Simulation summary

DFT-r2SCAN run on CsCl-structured IrAl(110) with 1 Ti adatom/cell, 101 Å² surface cell finished: mean length of the Al–Ti bonds joining the added atoms to the substrate = 2.82 Å, mean length of the Ir–Ti bonds joining the added atoms to the substrate = 2.35 Å
DFT-r2SCAN run on Σ29 (730)[001] symmetric tilt grain boundary in bcc W finished: radius of the largest sphere that contains no nucleus = 2.19 Å
B2GP-PLYP-D3(BJ)//ωB97X-D3(BJ) run on the gas-phase dissociative ionization e⁻ + Nb(vinyl)F4 → NbF4 + C2H3⁺ + 2 e⁻ (remark: not checked against measurements) finished: thermochemical threshold at 0 K = 11.37 eV
TASK run on defect complex of an oxygen vacancy and an added hydrogen atom near the a-Al2O3/a-InGaZn4O7 heterointerface, 0.7 Å into the amorphous Al2O3 from interface 1 (remark: one site in one model; one charge is only metastable; the passivant doesn't stay bonded at the defect; includes a wider rearrangement of the stack; its depth differs with its charge; the same calculation in HSE06 missed its lab check) finished: E(+3/+2) − EV, with EV of amorphous InGaZn4O7 = 4.07 eV, E(+2/+1) − EV, with EV of amorphous InGaZn4O7 = -0.07 eV
optB88-vdW//rev-vdW-DF2 run on CFO adsorbed on Ir(111) (remark: the same calculation in rev-vdW-DF2 missed its lab check) finished: energy of formation from H2O(g), CH4(g), HF(g) and H2(g) = 1.40 eV
ωB97M-V/SMD//B3LYP-D4 run on aqueous cleavage of the Si-O bond of Si(OH)2-O in the ring Si(OH)2O(SiH2O)2 (a cluster model of strained SiO2) by acid hydrolysis with H3O⁺, 3 further explicit waters, etchant at 1 mol/L, associative path (remark: this method missed its lab check; probably too high, as the hydronium must stay beside the bond) finished: Eel(product complex) − Eel(separated reactants) = -32.0 kJ/mol
DFT-r2SCAN run on germanium-I, substitutional Ru dopant finished: Bader charge on Ru for defect charge state q = 0 = -0.31 e, Bader charge on Ru for defect charge state q = -1 = -0.37 e
r2SCAN+rVV10 run on Ru_W-V_S defect pair in a free-standing 2H-WS2 monolayer finished: favoured charge state q for EF in the middle of the gap = 0.00 e
DD-PBE0 run on F occupying the oxygen site in amorphous 5:1:6 In-Ga-Zn oxide, at an O site originally bonded to In at 1.99 Å, In at 2.19 Å, In at 2.20 Å, In at 2.24 Å, Fermi level at the conduction band minimum, against ½F2 and ½O2 (remark: a learned potential made the glass; not checked against measurements; one site in one model) finished: E_form, charge state +1 = -0.44 eV, E_form, charge state -1 = -0.03 eV
optB88-vdW//r2SCAN+rVV10 run on bare WC(0001), ending in W, reaction [C6H5N]H* + Ru(EtCp)2 → [C6H5N]Ru(EtCp)* + EtCpH (Ru(EtCp)2 = bis(ethylcyclopentadienyl)ruthenium) at a full inhibitor layer of aniline (bound by aniline → C6H6N* + ½ H2; 3.4 per nm²), 0.88 nm² cell (remark: not checked against measurements) finished: apparent activation energy relative to the separated reactants = 0.72 eV, reaction energy to the adsorbed products, relative to the separated reactants = 0.05 eV, net reaction energy with reactants and products at infinite separation = 1.71 eV
HISS run on defect complex of an oxygen vacancy and an added fluorine atom near the a-Al2O3/a-InGaZnO4 heterointerface, 0.2 Å into the amorphous InGaZnO4 from interface 1 (remark: one site in one model; a lower structure may be missing; not checked against measurements) finished: energy released on binding a free F atom, with the Fermi level at the valence-band maximum of amorphous InGaZnO4 = 2.21 eV, energy released on binding a free F atom, with the Fermi level at mid-gap of amorphous InGaZnO4 = 3.99 eV
r2SCAN-D4//ωB97X-D3(BJ) run on dissociative electron attachment to gas-phase Ta(SH)5 forming SH⁻ and Ta(SH)4 (remark: not checked against measurements) finished: thermochemical threshold at 0 K = 0.34 eV
PBE0-D3(BJ)/SMD//B3LYP-D4 with 12 explicit outer waters run on the aqueous equilibrium [Ba(H2O)9]²⁺ + C5H7O2⁻ ⇌ [Ba(C5H7O2)(H2O)6]⁺ + 3 H2O, ligand, in any protonation state: acetylacetonate (remark: the same calculation in ωB97M-V/SMD missed its lab check; the method's mean absolute error on like measurements is 2.2 log units) finished: log10 K_assoc at T = 25 °C = 3.6
DFT-r2SCAN run on beta-silicon nitride, Ge substitutional on Si neighboring a C substitutional on N, charge -1, on the N site with 3 Si at 1.73 to 1.74 Å, atom: Si with 1 C at 1.73 Å and 3 N at 1.75 to 1.76 Å, 1.7 Å from the defect finished: net Bader charge on Si in the ground state = 3.05 e, shift in the QTAIM atomic charge of Si from its value in the defect-free crystal = -0.06 e
r2SCAN + T-matrix and Boltzmann transport run on β-gallium oxide, Ca substitutional on Ga, octahedral Ga site, charge -1, no free-carrier scattering, 1e20 defects/cm³, 300 K, relaxation-time approximation (remark: this method missed its lab check on dopants that give free carriers; the defect's scattering is probably a little low) finished: frequency up to which the spectral thermal conductivity integrates to 50% of κ_lat = 2.1 THz, phonon mean free path at 50% cumulative thermal conductivity = 81 nm
DFT-r2SCAN run on 4H-SiC in P63mc, interstitial Mo, 4H polytype, charge 0, atom: Si with 4 C at 1.78 to 2.02 Å and 1 Mo at 2.20 Å, 2.2 Å from the defect finished: net Bader charge on Si in the ground state = 2.60 e, shift in the QTAIM atomic charge of Si from its value in the defect-free crystal = -0.13 e